Computed values

[r2SCAN+DMFT at 600 K, paramagnetic] Ba3Fe2O8 (C2/m, no. 12), double counting: following, bands: r2scan, kelvin: 600: band gap of the paramagnetic state from DMFT = 0.0 eV, DMFT instantaneous local magnetic moment = 1.68 μ_B
[DFT-r2SCAN] SrV3NSe4 (P2/m) (remark: the magnetic order is undecided): maximum local magnetic moment = 1.80 μ_B, net magnetization = 0.12 T, absolute spin polarisation at the Fermi level = 71 %, magnetic energy difference ΔE = E_other − EFM (lowest-energy other order) = -11 meV per magnetic atom